Calculated properties

When Tl2VSCl5 (I4mm) (+3% biaxial strain parallel to (001), zero out-of-plane strain) is calculated with TASK (remark: doubtful: the result may owe much to the strain of another method's geometry), the calculated band-gap energy is 1.22 eV.

When TaAg5 (P4/mmm) is calculated with SevenNet-l3i5 (machine-learned potential), the single-crystal elastic constant C44 is 37.20 GPa, the Hill-averaged Poisson ratio is 0.404, the polycrystalline longitudinal sound velocity is 3.614 km s⁻¹, the polycrystalline transverse sound velocity is 1.454 km s⁻¹ and the Θ_D (elastic) is 187.2 K.

We ran GW (G0W0@r2SCAN) on CsRb3Cd4O2S4 (P1) and found that its calculated minimum direct band gap is 2.829 eV.

We ran PET-MAD-S 1.6 (machine-learned potential) on the Li-Nb-Ir-Al compound LiNbIrAl (P-42m) (+1.6% (100) biaxial strain) and found that its energy difference ΔE with respect to the unstrained lattice is 3.321 meV/atom and its average in-plane stress (tensile positive) is 2.322 GPa.